[HSE06 on r²SCAN geometries] amorphous form of InGaZnO4, Ga atom (bonded to 4 O; 2.56 Å from the defect) at interstitial H (charge -1; as H on metal; nearest metals Zn at 1.6 Å, Zn at 1.8 Å, Ga at 2.6 Å, Zn at 2.7 Å and In at 3.2 Å) (remark: such values missed their lab check; a learned potential made the glass; usually not the lowest form at this charge): ⁷¹Ga quadrupole coupling C_Q (eQV_zz/h) = 12.8 MHz
[r²SCAN + spin-orbit coupling + Boltzmann transport with a constant mean free path] Ni3Sb in Pmmn, at the r2SCAN equilibrium geometry, lattice constants ordered a < c < b (remark: not checked against measurements): orbital MR (B ⊥ I, Bλ = 100 T nm, three-axis average) = 1.6 %, orbital MR (B ⊥ I, Bλ = 1000 T nm, three-axis average) = 38 %, orbital Δρ_∥/ρ_0 averaged over three axes at Bℓ = 100 T·nm = 0.80 %, orbital Δρ_∥/ρ_0 averaged over three axes at Bℓ = 1000 T·nm = 16 %
[B2GP-PLYP-D3(BJ)//ωB97X-D3(BJ)] gaseous ScH, name: scandium monohydride (remark: not checked against measurements; a ground state's spin is unsure): AIE = 6.26 eV, vertical first electron affinity = 0.53 eV, adiabatic electron affinity = 0.65 eV
[HSE06 on r²SCAN+rVV10 geometries] ferroelectric orthorhombic phase of HfO2 with 6.25% Si on cation sites, the dopants filling neighbouring cation layers perpendicular to [010] one after another, Hf30Si2O64 cell, zero applied stress, homogeneous P reversal with polar → spacer and spacer → polar layer transformation: computed energy band gap (at the transition state) = 6.2 eV
[rev-vdW-DF2] MoO2Br2(g) + 3 H2(g) → Mo(s) + 2 HBr(g) + 2 H2O(g) (remark: this method missed its lab check, putting depositions too far uphill): reaction energy from total electronic energies = 0.63 eV, free energy of reaction, ΔG_r, at 200 °C and a partial pressure of 1 bar for each gas = 0.82 eV, free energy of reaction, ΔG_r, at 300 °C and a partial pressure of 1 bar for each gas = 0.78 eV, free energy of reaction, ΔG_r, at 400 °C and a partial pressure of 1 bar for each gas = 0.76 eV
[ωB97M-V/SMD//B3LYP-D4] neutral aqueous hydrolysis of Si(OSiH3)(OH)2–OSiH3 (a cluster mimicking SiO2) at the Si–O bond, competing associative path, not the lowest found, 3 extra explicit waters, pure water (remark: this method missed its lab check): Gibbs energy of activation at 25 °C taken as the largest increase from the reactants or any preceding minimum = 93.7 kJ mol⁻¹
[DFT (r2SCAN)] C interstitial at the asymmetric 86° (8 -9 1 5)/(4 -3 -1 -15) grain boundary in hcp Ru, ML-potential energy ranking 53 of 84 (1 = lowest energy), solute loading 0.97 atoms per nm² (remark: not checked against measurements): E_seg relative to the most stable site in bulk Ru (negative if bound) = -0.37 eV
[ωB97M-V/SMD//B3LYP-D4] aqueous cleavage of the Si-O bond of Si(CH2Cl)(OH)2-OSiH3 (a cluster model of a low-k film or a silane's monolayer) by HF2⁻, 3 additional explicit water molecules, 1 M etchant, associative mechanism (remark: this method missed its lab check; the change with temperature is unreliable): Gibbs energy of activation at 80 °C taken as the largest increase from the reactants or any preceding minimum = 63.4 kJ mol⁻¹, log10 of the Eyring rate constant per bond (s⁻¹) at 80 °C and 1 M etchant = 3.5
[DD-r²SCAN] alpha-Al2O3 in R-3c, interstitial O next to interstitial O, in its lowest form at each charge (remark: not checked against measurements): relaxation volume in charge state 0 = 24.4 Å3, strain derivative of the formation energy in charge state 0 under tensile biaxial strain in the (001) plane = -328 meV/%, minimum ∂E_form/∂ε over orientations, uniaxial tension along [100] with lateral relaxation, charge state 0 = -129 meV/%, highest slope of formation energy vs. tensile strain among defect orientations, uniaxial stress along [100], charge 0 = -109 meV/%
[r²SCAN+rVV10] hydroxylated β-Ga2O3(010) surface with 5.8 terminal and 5.8 bridging OH groups per nm², band of the Ga-O stretch of OH bonded to Ga (the highest in wavenumber of 3 such; 4 modes per cell), simulation cell of 1.4 nm²: average length of the stretching bonds = 1.808 Å
[HSE06 on r²SCAN geometries] amorphous 2:1:2 indium-gallium-zinc oxide, O atom (bonded to 2 In and 2 Zn; 3.76 Å from the defect) at an O vacancy holding one H (charge -1; as H on metal; the missing O was bonded to 1 In, 1 Ga and 2 Zn; nearest metals Ga at 1.5 Å, In at 1.9 Å, Zn at 2.2 Å, In at 3.0 Å and In at 3.6 Å) (remark: such values missed their lab check; a learned potential made the glass; metals trap two of the electrons, and in HSE06 such forms are almost never as stable as charge +1): NQCC C_Q for ¹⁷O = -2.05 MHz
[HSE06-D3//r²SCAN+rVV10] Ti(OMe)4 adsorbed on hydroxylated monoclinic HfO2(-111), with 2.3 terminal OH and 2.3 bridging OH per nm², non-dissociative adsorption, θ = 0.76 nm⁻² (remark: not checked against measurements; counts from the monomer, though the vapour can be largely dimers; a bond of the surface opens): E_ads (negative for stable adsorption) = -3.88 eV
[B2GP-PLYP-D3(BJ)//ωB97X-D3(BJ)] gaseous Mo(iPrCp)2H2, name: dihydridobis(isopropylcyclopentadienyl)molybdenum (remark: not checked against measurements; the ion is at best metastable): adiabatic electron affinity = -0.61 eV, vertical detachment energy (VDE) of the anion = 0.48 eV
[ωB97M-V//ωB97X-D3(BJ)] gaseous c-C5HF7, name: 1,3,3,4,4,5,5-heptafluorocyclopentene: vertical ionization energy = 11.63 eV, AIE = 11.15 eV, adiabatic electron affinity = 0.60 eV
[PW6B95-D3(BJ)//ωB97X-D3(BJ)] reactant complex of the gas-phase reaction MoH2Cp2 + SiF(OSiH3)3 → MoHCp2F + SiH(OSiH3)3, singlet; second reactant: a molecular model of a fluoride; surface modeled: silica (remark: not checked against measurements): H_rel (298 K, separated reactants as zero) = -40.0 kJ mol⁻¹
[r²SCAN + spin-orbit coupling] ZrPd in Cmcm, at the r2SCAN equilibrium geometry, lattice constants ordered a < c < b (remark: the lattice has imaginary phonons at 295 K in one or more functionals): a-axis ρ₀λ figure of merit in the constant-mean-free-path approximation = 14.6 ×10⁻¹⁶ Ω m², resistivity–mean free path product for transport along b, constant-λ approximation = 18.6 ×10⁻¹⁶ Ω m², ρ₀λ product along c (constant mean free path approximation) = 21.7 ×10⁻¹⁶ Ω m², ρλ product (constant mean free path, from the direction-averaged conductivity) = 17.8 ×10⁻¹⁶ Ω m²
[rev-vdW-DF2] splitting of Nb(CH3)2* into Nb(CH3)* and CH3* on the NbSi2(10-12) surface with silicon as the outermost layer: stretched Nb-C bond length in the TS geometry (bond breaking) = 3.46 Å, rigid-slab imaginary frequency at the first-order saddle point, given as a positive number = 75 cm^-1, net charge on the adsorbate at the saddle point (Bader partitioning) = -0.15 e, zero-point energy correction to the forward activation energy = -0.02 eV
[r²SCAN ΔSCF on HSE06 geometries] HfO2/SiO2 on Si(110), O atom (bonded to 1 Si at 1.63 Å and 2 Hf at 2.20 to 2.26 Å; 2.9 Å from the defect's centre; 0.4 Å into the amorphous SiO2 from the SiO2/HfO2 interface nearest the channel's lower face) at interstitial O (charge -2; 0.8 Å into the amorphous HfO2 from the SiO2/HfO2 interface nearest the channel's lower face) in a stack (remark: atoms' shifts narrowly missed their lab check; one small model of the interface; includes a wider rearrangement of the stack): O 1s core-level shift (CLS) referenced to the mean binding energy within the a-SiO2 on the channel's upper side in the absence of the defect = -1.27 eV
[ωB97M-V//PBE0-D3(BJ)] gas-phase reaction Ta(SiH3)Cl4 → TaCl4 + SiH3 (remark: not checked against measurements): ΔH_diss(298 K) of the bond = 179.5 kJ mol⁻¹, Gibbs free energy of reaction at 298 K and 1 bar = 134 kJ mol⁻¹, Gibbs free energy of reaction at 500 K and 1 bar = 103 kJ mol⁻¹, Gibbs free energy of reaction at 700 K and 1 bar = 73 kJ mol⁻¹
[rev-vdW-DF2//r²SCAN+rVV10] (0001)-oriented LaF3 surface, reaction La* + F* + CH3SH(g) → La(SCH3)* + HF(g) at a top La atom (originally bonded to 9 F), cell area 1.33 nm² (remark: not checked against measurements): reaction energy of ligand uptake = 0.68 eV
[CCSD(T)//ωB97X-D3(BJ)] the gas-phase dissociative ionization e⁻ + ZnMe(OMe) → ZnMe⁺ + OCH3 + 2 e⁻ (remark: not checked against measurements): 0 K thermochemical threshold energy = 11.13 eV
[optB88-vdW//r²SCAN+rVV10] amorphous TiO2 with 4.1 OH per 100 Å² of surface, inhibitor layer of ethanol (bound by EtOH + OH* → C2H5O* + H2O), supercell area of 1.46 nm² (remark: r2SCAN+rVV10 missed its lab check on layers' densities and losses; one patch of a glass that a learned potential made; sensitive to the site): saturation coverage θ_sat (filled until no sites remain or further molecules gain over 0.6 eV less than the first) = 4.1 molecules per nm²
[RPBE//rev-vdW-DF2] reaction AlH(N(CH3)3)* → Al(N(CH3)3)* + H* on Al-terminated Al3Ta(110) (remark: this method puts whole depositions too far uphill): reaction energy relative to isolated adsorbed species, without coadsorbate interactions = 0.27 eV
[RPBE on rescaled r²SCAN geometries] Cu in Fm-3m, interstitial H, most stable site, H next to 6 Cu, H taken from H2 gas: solution energy E_sol excluding zero-point energy = 0.59 eV, solution energy including r2SCAN zero-point energy = 0.60 eV
[HSE06 on r²SCAN geometries] amorphous 1:1:2 indium-gallium-zinc oxide, Ga atom (bonded to 4 O; 3.99 Å from the defect) at an O vacancy (charge 0; the missing O was bonded to 1 In and 2 Zn; nearest metals In at 1.8 Å, Zn at 1.8 Å, Zn at 2.2 Å, Zn at 2.8 Å and In at 3.4 Å) (remark: such values missed their lab check; a learned potential made the glass; the sign means little, as η is near 1): ⁷¹Ga quadrupole coupling C_Q (eQV_zz/h) = -14.3 MHz
[ωB97M-V//ωB97X-D3(BJ)] the gas-phase dissociation MoSCl4⁺ (rearranged) → MoCl4⁺ + S (remark: not checked against measurements; unsure, as CCSD(T) disagrees): energy of dissociation at 0 K = 2.51 eV
[PBEsol ΔSCF on r²SCAN+rVV10 geometries] bare RuAl(110), Ru atom (bonded to 4 O, and to 2 Al and 2 Ru of the surface) of intact adsorbed RuO4, coverage 1.00 per nm² (remark: its lab check passed, but had no case like this; partly dissociated, with a bond stretched by over 18%; at best metastable, as a reacted form is lower; less sure for a transition metal in a compound): Ru 3d5/2 BE shift from the substrate signal = 0.86 eV
[rev-vdW-DF2] solid Ga2I6, molecular crystal, space group P21/c, 2 formula units per primitive cell: calculated density = 4.654 g/cc, unit-cell length along the unique axis = 5.982 Å, lowest optic mode frequency at the Brillouin-zone centre = 20 cm^-1
[DFT (r2SCAN)] amorphous indium-gallium oxide (3:1 In:Ga), O atom (bonded to 3 In and 1 Ga at 1.90 to 2.33 Å), quenched sample no. 3, free of defects (remark: such values missed their lab check; a learned potential made the glass): NQCC C_Q for ¹⁷O = -1.77 MHz, asymmetry η_Q of the quadrupole coupling tensor = 0.61
[r²SCAN + Landauer transport] the bcc Mo(110) / about 7 Å of melt-quenched MoO2 / fcc Cu(111) junction, the lowest in energy of 3 small samples, listed from the bottom up, matched at 11:14 surface cells, strained by up to 1.7%, each crystal's close-packed rows turned from the last one's by 4° (remark: this method missed its lab check on sharp joins of pure metals; a learned potential made the glass; the film has reacted with the leads): specific resistance = 7.78 fΩ m², mean reflection coefficient for electrons arriving from the bottom Mo layer = 90.0 %, mean electron reflection probability for incidence from the upper Cu = 89.7 %, ballistic Landauer conductance per unit area = 0.1154 ×10¹⁵ S/m²
[r²SCAN+rVV10] pristine (100) surface of TiN, reaction hexyne → C6H10* (in which its C bonds to the surface's N; hexyne = 3-hexyne), supercell area of 1.16 nm²: final-state (FS) bond length of the new C–N bond = 1.46 Å
[r²SCAN+rVV10] AlN(0001) surface terminated by NH2 on three quarters of the top Al and by NH3 on the remaining quarter, reaction N-H* + Hf(OtBu)4 → N-Hf(OtBu)3* + tBuOH (Hf(OtBu)4 = tetrakis(tert-butoxo)hafnium), supercell area of 1.00 nm² (remark: the polar slab has an unscreened field): final-state (FS) bond length of the new Hf–N bond = 2.15 Å